Q: What does rev-vdW-DF2 give for RbIBr2 (R-3m)?
A: The mean atomic volume is 36.5 Å3/atom.

Task: estimate the r2SCAN meta-GGA result for OsSiTe (P2/m).
Answer: mean atomic volume 19.2 Å3/atom

Q: What does r2SCAN+rVV10 give for SnNb2Se4 (R-3m)?
A: The mean atomic volume is 22.7 Å3/atom.

Task: estimate the r2SCAN+rVV10 result for ScInO2 (R-3m).
Answer: mean atomic volume 14.2 Å3/atom

Task: estimate the r2SCAN meta-GGA result for CaNbO3(OH) (P21).
Answer: mean atomic volume 11.5 Å3/atom

Task: estimate the r2SCAN meta-GGA result for NaBiSb2Te2 (P3m1).
Answer: mean atomic volume 31.9 Å3/atom

Q: What does r2SCAN+U give for Na3MoF6 (P21/c)?
A: The mean atomic volume is 13.1 Å3/atom.

Task: estimate the r2SCAN+rVV10 result for Rb5K7Se6 (Amm2).
Answer: mean atomic volume 35.6 Å3/atom